DFT results

La3Zn3SiGe2 (space group R32) was studied in HSE, where its ΔH_f equals -0.76 eV per atom.

ordered Ti0.5Hf0.5Cr2 (space group F-43m) was studied in HSE, where its ΔH_f equals 0.66 eV per atom.

AuPdSb (space group P2_13) was studied in BLYP (remark: doubtful: it includes the strain energy of another functional's geometry), where its ΔH_f equals -0.12 eV per atom.

CaAgCu4 (space group F-43m) was studied in HSE (remark: doubtful: it includes the strain energy of another functional's geometry), where its ΔH_f equals -0.10 eV per atom.

NaLiPdF6 (space group P312) was studied in SevenNet-0 (machine-learned potential), where its ΔH_f equals -2.03 eV per atom.

NbMoAs2 (space group Imm2) was studied in HSE, where its ΔH_f equals -0.57 eV per atom.

CuSCO3F3 (space group R-3) was studied in LDA, where its ΔH_f equals -1.38 eV per atom.

Within mBEEF, PdNiAgSn (space group I-4m2) (remark: doubtful: it includes the strain energy of another functional's geometry) is found to have a ΔH_f of -0.21 eV per atom.

SiGe2 (space group Imm2) was studied in GGA-PBEsol, where its ΔH_f equals 0.01 eV per atom.

Within GGA-PBEsol, CaRuNiGa2 (space group I-4m2) is found to have a ΔH_f of -0.38 eV per atom.

Within HSE, Ca2Ni3 (space group P-3m1) is found to have a ΔH_f of -0.02 eV per atom.

Al5Si (space group P-62m) was studied in AM05, where its ΔH_f equals 0.07 eV per atom.

Within SevenNet-0 (machine-learned potential), CuAuAgIn (space group P4_2/mmc) is found to have a ΔH_f of -0.06 eV per atom.

SnZnSe2 (space group P6_3mc) was studied in optB88-vdW (remark: doubtful: it includes the strain energy of another functional's geometry), where its ΔH_f equals -0.44 eV per atom.

Within r²SCAN, Pb2AlTaO6 (space group Pmm2) is found to have a ΔH_f of -2.46 eV per atom.

Within GGA-PBEsol, Li2LaInTe4 (space group P2/m) is found to have a ΔH_f of -0.90 eV per atom.